First-principles data

Within optB86b-vdW, the SeMoS/SMoSe bilayer of Janus MoSSe in the AbA BcB configuration (vertical pressure P_z = 8 GPa, site labels in bottom-up order, uppercase anions) (remark: not checked against measurements) is found to have a theoretical band gap of 0.36 eV.